* C on Si's site near the interface of nitrided SiO2 on the polar faces of 4H-SiC, 5.8 Å into the 4H-SiC from interface 1, the Si face, (0001), of 4H-SiC against nitrided SiO2: HISS (remark: one site in one model; one charge is only metastable; the same calculation in HSE06 missed its lab check) thermodynamic charge-state transition energy (+2/+1) measured from the valence band top of 4H-SiC -0.35 eV, thermodynamic charge-state transition energy (0/-1) measured from the valence band top of 4H-SiC 3.78 eV, thermodynamic charge-state transition energy (0/-2) measured from the valence band top of 4H-SiC 3.80 eV, thermodynamic charge-state transition energy (-1/-2) measured from the valence band top of 4H-SiC 3.82 eV
* Mo (Im-3m), cleavage through a sheet of S on Mo sites in the (100) plane, 2.52 S per nm² or 1 per 4 primitive cells of the plane, neutral cell, cut between atomic planes 1.58 Å apart: RPBE on rescaled r2SCAN geometries (remark: not checked against measurements; may be of another magnetic state) relaxed W_sep (total for the two surfaces) 4.86 J m-2
* reaction Ni(tmeda)Cl* + Al(CH3)3Cl* → Ni(tmeda)(CH3)Cl* + Al(CH3)2Cl* on Al/Ni-terminated NiAl(110), tmeda: tetramethylethylenediamine: RPBE//rev-vdW-DF2 (remark: a lower minimum lies just before the saddle; only an estimate, as no saddle converged; further bonds break past the saddle) activation energy relative to the separately adsorbed reactants 1.54 eV
* amorphous Ga2O3, O atom (bonded to 3 Ga; 2.73 Å from the defect) at interstitial H (charge -1; as a hydroxyl; nearest metals Ga at 2.5 Å, Ga at 2.6 Å, Ga at 3.1 Å, Ga at 3.1 Å and Ga at 3.2 Å): DFT-r2SCAN (remark: not checked against measurements; a learned potential made the glass; metals trap two of the electrons; includes a lasting rearrangement of the glass; without the cell's charged background, about 0.2 eV higher per unit of positive charge; with the core hole its sign may differ) ΔE_B(O 1s, initial state) with respect to the pristine-film O average -0.64 eV, change in the atom's initial-state O 1s binding energy on introducing the defect 0.09 eV